{"compound": "amorphous In-Ga-Zn oxide (In:Ga:Zn = 4:1:1)", "system": "In atom (neighbours O at 2.04, 2.07, 2.10, 2.12 and 2.23 Å; nearest metal In at 3.19 Å; 2.45 Å from the defect) at an O vacancy (charge +1; the missing O was bonded to 3 In and 1 Zn; nearest metals In at 2.0 Å, In at 2.3 Å, Zn at 2.4 Å, In at 2.4 Å and Zn at 3.2 Å)", "method": "HSE06 on r2SCAN geometries", "remark": "not checked against measurements; a learned potential made the glass; it may ionize in a larger cell; this method's Ga and In couplings were 30 to 70% too small in two measured radicals; the isotropic part lacks core polarization; this form is never the stable one in HSE06", "isotropic hyperfine constant A_iso of ¹¹⁵In [MHz]": 122, "smallest-magnitude principal value of the ¹¹⁵In hyperfine tensor [MHz]": 120, "¹¹⁵In hyperfine interaction along the principal axis of second-strongest coupling [MHz]": 120, "largest-magnitude eigenvalue of the In-115 hyperfine matrix [MHz]": 127}
{"compound": "clean TiN (100) facet", "system": "reaction Zr(NMe2)4 → C8H23N4Zr* + H* (by C-H scission, on the surface's metal atoms; Zr(NMe2)4 = tetrakis(dimethylamido)zirconium), 1.16 nm² cell", "method": "RPBE//r2SCAN+rVV10", "remark": "r2SCAN+rVV10 missed its lab check on barriers; crowded by its periodic images", "ETS − EIS, with the adsorbed state as initial state (IS) [eV]": 1.11, "ETS relative to the separated reactants [eV]": 1.69}
{"compound": "gaseous SnHBr2", "system": "name: dibromohydridotin", "method": "ωB97M-V without VV10//ωB97X-D3(BJ)", "permanent dipole moment (PDM) [D]": 2.24}
{"compound": "pyridine adsorbed on bare Cu2O(111)", "system": "coverage 0.81 per nm², intact", "method": "r2SCAN+rVV10", "adsorption energy E_ads (negative = exothermic) [eV]": -1.82}
{"compound": "appearance of Br⁺ from gaseous GeF2Br2 under electron impact (co-products: GeF2Br + 2 e⁻)", "method": "CCSD(T)//ωB97X-D3(BJ)", "remark": "not checked against measurements", "reaction threshold energy from thermochemistry at 0 K [eV]": 15.00}
{"compound": "α-quartz SiO2(0001) slab at a geminal hydroxyl coverage of 9.7 OH/nm²", "system": "etch step (*O)2SiF2 + HCl(g) + H2O(g) → (*O)SiClF2 + *OH + H2O(g) (HCl breaking the Si-O back bond, with H2O as the proton's relay), 1.44 nm² cell", "method": "HSE06-D3(BJ)//r2SCAN+rVV10", "remark": "r2SCAN+rVV10 missed its lab check on barriers; a higher saddle may lie on the way; a lower adsorbed state, with the proton already passed, may exist; the saddle covers only a later part of the step", "E(TS) − E(adsorbed reactants) [eV]": 1.67}
{"compound": "gaseous Hf(iPr)Cl3", "system": "name: trichloro(isopropyl)hafnium", "method": "binary-encounter-Bethe (BEB) theory on Hartree-Fock orbitals with an ωB97M-V threshold", "remark": "not checked against measurements; Hartree-Fock's electronic state may differ from DFT's", "total electron-impact ionization cross section at 70 eV [Å²]": 20.4, "total electron-impact ionization cross section at 100 eV [Å²]": 19.8, "total electron-impact ionization cross section at 200 eV [Å²]": 15.6, "total electron-impact ionization cross section at 500 eV [Å²]": 9.06, "total electron-impact ionization cross section at 1000 eV [Å²]": 5.47}
{"compound": "Rh", "space_group": "Fm-3m", "system": "N trapped at a vacancy, N next to 5 Rh, including the vacancy's formation, N taken from NH3 with release of H2", "method": "r2SCAN", "remark": "not checked against measurements", "E_sol (no ZPE) [eV]": 3.65, "ZPE-corrected solution energy [eV]": 3.23}
{"compound": "surface decomposition of CH3C(CH)O* to CH2C(CH)O* + H* on the Si termination of NiSi2(111)", "method": "optB88-vdW//rev-vdW-DF2", "remark": "not checked against measurements", "reaction energy for separately adsorbed reactants and products [eV]": 0.64}
{"compound": "LuAuSi", "space_group": "P-6m2", "system": "r2SCAN structure", "method": "PBEsol + Boltzmann transport with a constant relaxation time", "remark": "the same calculation in r2SCAN missed its lab check on Hall coefficients for a constant mean free path; the mean Hall coefficient's sign depends on the scattering that is assumed", "ordinary RH (B ∥ a, B → 0, 295 K) [×10⁻¹⁰ m³/C]": 24.8, "ordinary weak-field Hall coefficient at 295 K with the field along the c axis (negative for electron-like carriers) [×10⁻¹⁰ m³/C]": 74.3, "orientationally averaged weak-field ordinary Hall coefficient at 295 K [×10⁻¹⁰ m³/C]": 41.3}
{"compound": "Al(NMe2)3 adsorbed on Ru(0001), with a full layer of H in fcc hollows", "system": "coverage 0.99 per nm², intact", "method": "r2SCAN+rVV10", "remark": "a bond of the surface opens", "shortest bond length between an Al atom of the adsorbate and an Ru atom of the surface [Å]": 2.63, "shortest bond length between an N atom of the adsorbate and an Ru atom of the surface [Å]": 2.44, "largest change in Al–N bond distance upon adsorption [Å]": 0.120, "largest change in C–N bond distance upon adsorption [Å]": 0.022, "largest change in C–H bond distance upon adsorption [Å]": -0.017}
{"compound": "acetylacetonate ligand transfer to the Al/Rh-terminated RhAl(110) surface (AlH2(acac)* → AlH2* + acac*)", "system": "acac: acetylacetonate", "method": "r2SCAN+rVV10//rev-vdW-DF2", "remark": "the same calculation in rev-vdW-DF2 missed its lab check; the barrier may be too low, as DFT didn't follow the whole path", "intrinsic activation energy of the surface step, from the adsorbed reactant [eV]": 3.93, "transition-state energy referenced to the vapour-phase reactant [eV]": 0.23}
{"compound": "(111) slab in vacuum with 5 cation layers cleaved from bulk cubic HfO2 (space group P-43m)", "system": "at -1.5% biaxial strain, bare, held to its symmetry", "method": "one-shot HSE06 on r2SCAN+rVV10 orbitals and geometries", "remark": "not checked against measurements; keeps its phase only while its symmetry is held; the k-mesh can miss a band edge", "IP of the P+ surface [eV]": 7.97, "IP on the negative side of the polarization [eV]": 8.05, "depth of the conduction band minimum below the vacuum level of the positive polar face [eV]": 2.19, "electron affinity of the negative polar surface [eV]": 2.27, "computed bandgap energy (counting any surface states) [eV]": 5.78}
{"compound": "five-coordinate site of ScF3(100)", "system": "reaction Sc(HCOO)2* + F* → Sc vacancy + ScF(HCOO)2(g) at a top Sc atom (originally bonded to 5 F), 1.62 nm² cell", "method": "rev-vdW-DF2//r2SCAN+rVV10", "remark": "not checked against measurements; a state may be metastable; the vacancy's form may be peculiar to r2SCAN+rVV10", "energy to desorb the etch product [eV]": 5.32}
{"compound": "(Ca, Hf)-codoped w-Al0.75Sc0.25N with Ca on 4.17% and Hf on 4.17% of cation sites", "system": "stress-free, one quasi-random Al32Sc12Hf2Ca2N48 cell", "method": "r2SCAN+rVV10", "volume per cation [Å^3]": 23.27, "c/a ratio": 1.535, "average internal parameter u": 0.3944}
{"compound": "initially clean bixbyite In2O3(111) with 5.1 O atoms per nm² each replaced by 2 Br", "system": "removal of one surface atom as InBr3(g), 1.78 nm² cell", "method": "RPBE//r2SCAN+rVV10", "remark": "not checked against measurements; a rebuilt layer, which a real surface needn't reach; an upper bound", "energy cost of removal at the easiest site found, with any ligands abstracted from the surface [eV]": -0.04}
{"compound": "hydroxylated α-Al2O3(0001) termination with 15.3 μ-OH/nm²", "system": "surface O atom (bonded to H and 2 Al, and to Ir of the adsorbate; donating 2 H bonds to O; level with the adsorbate-free surface's top heavy atom; one of 2 alike) beside the adsorbed product of the step O-H* + Ir(acac)3 → O-Ir(acac)2* + Hacac, coverage 0.73 per nm²", "method": "r2SCAN on r2SCAN+rVV10 geometries", "remark": "the product may have lower forms", "Bader charge on O in the ground state [e]": -1.42, "Bader charge on core-ionised O, counting the hole's positive charge [e]": -0.93, "initial-state O 1s CLS range over like atoms (max − min) [eV]": 0.08}
{"compound": "Ni2Ga3", "space_group": "P-3m1", "measured": "a = 4.06, c = 4.9 Å (D5_13 type)", "method": "r2SCAN", "unit cell dimension a [Å]": 4.0196, "lattice parameter c [Å]": 4.8519}
{"compound": "atomic Cl adsorbed on Si-terminated MnP-type RhSi(011) (axes b < a < c) precovered with 3.8 (Cp) per nm²", "system": "1.58 nm² cell", "method": "RPBE//rev-vdW-DF2", "remark": "the same calculation in rev-vdW-DF2 missed its lab check on clean surfaces; the layer rearranges into a higher form than its reference, and a lower one may exist; the search may have missed a lower arrangement of the layer", "E_ads (negative if bound) [eV]": -1.75}
{"compound": "surface decomposition of AlH3* to AlH2* + H* on the Al termination of Al3Ta(110)", "method": "harmonic transition-state theory on rev-vdW-DF2", "remark": "this method missed its lab check on barriers", "lg(k_fwd/s⁻¹) at 200 °C": 6.5, "lg(k_fwd/s⁻¹) at 300 °C": 7.8, "lg(k_fwd/s⁻¹) at 400 °C": 8.8, "log10 of the reactive sticking probability at 300 °C": 0.0}
{"compound": "a shorted capacitor of polar (Pca21) Hf0.5Zr0.5O2 (001) between W(110) electrodes", "system": "8 cation planes thick, ordered alloy, bcc W strained to fit the film, abrupt single-domain model, polarization counted from cubic fluorite, with 1 O removed for each outermost cation at its top interface", "method": "PBEsol with a finer k-mesh on r2SCAN+rVV10 geometries", "remark": "not checked against measurements", "excess energy of the P↑ state over the P↓ state [J m⁻²]": 0.43}
{"compound": "CF2C(O)O* → CFC(O)O* + F* on Cu(111)", "method": "optB88-vdW//rev-vdW-DF2", "remark": "the same calculation in rev-vdW-DF2 missed its lab check", "intrinsic activation energy of the surface step, from the adsorbed reactant [eV]": 0.66}
{"compound": "CaCuIn2", "space_group": "Cmcm, No. 63", "system": "r2SCAN structure, axes a < c < b", "method": "LAK", "product of bulk resistivity and electron mean free path for current along a, with constant mean free path [×10⁻¹⁶ Ω m²]": 16.1, "ρ₀λ product along b (constant mean free path approximation) [×10⁻¹⁶ Ω m²]": 21.4, "resistivity–mean free path product for transport along c, constant-λ approximation [×10⁻¹⁶ Ω m²]": 22.6, "ρλ (constant λ, from direction-averaged σ) [×10⁻¹⁶ Ω m²]": 19.6}
{"compound": "amorphous Al2SiO5 with one added Li atom", "system": "charge +1, mean over cells", "method": "r2SCAN", "remark": "a learned potential made the glass", "Bader net charge qB of Li at the initial site of the migration path [e]": 0.92, "net spin moment at the initial site of the migration path [μB]": 0, "nearest-neighbour distance of Li in the initial state of migration [Å]": 1.95, "host strain energy at the start of the migration path [eV]": 0.55}